Compound  System  Method  Remark  Result
bare (100) face of TiN  reaction TiI4 → TiI3* + I* at a full inhibitor layer of aniline (bound by aniline → C6H6N* + ½ H2; 4.5 per nm²), less one molecule per cell,, supercell area of 1.78 nm²  optB88-vdW//r2SCAN+rVV10  not checked against measurements; the top may be a constrained point on the way into the layer  transition-state energy (relative to the separated reactants) -0.18 eV; shift of the transition-state energy by the inhibitor (inhibited less uninhibited surface, each at its best site) 3.11 eV
AlN(0001), with NH2 on three in four of the top Al atoms and NH3 on the rest, carrying the product of Mo(PhEt)2 → Mo(PhEt)* + PhEt  reaction Mo(PhEt)* + H2 → Mo(H2)* + PhEt (with the co-reactant's H-H bond parted), supercell area of 1.00 nm²  r2SCAN+rVV10  not checked against measurements; a lower path may exist; from a constrained structure, not a true saddle; its electronic state is in doubt; the polar slab has an unscreened field; the precursor's own reaction is doubtful  activation barrier (from the adsorbed state) 0.76 eV; transition-state energy (relative to the separated reactants) 0.68 eV
bare Cu(111)  (2,4-dimethylpentadienyl)(ethylcyclopentadienyl)ruthenium adsorbed on a full inhibitor layer of 3-hexyne (bound by hexyne → C6H9* + ½ H2; 2.7 per nm²), 1.48 nm² cell, gas at 10 Pa  transition-state theory on r2SCAN+rVV10  not checked against measurements; with estimated vibrations  log10 of the equilibrium fractional coverage by the intact molecule, ignoring reactions (250 °C) -9.6
native oxide of Co metal (wurtzite CoO(0001) model, 5.7 bridging OH groups per nm²)  reaction O-H* + Mo(PhEt)2 → O-Mo(PhEt)(PhEt·H)* (Mo(PhEt)2 = bis(ethylbenzene)molybdenum), supercell area of 1.40 nm²  rev-vdW-DF2//r2SCAN+rVV10  not checked against measurements; this method nearly closes the oxide's gap  reaction energy (from the separated reactants to the adsorbed products) 0.12 eV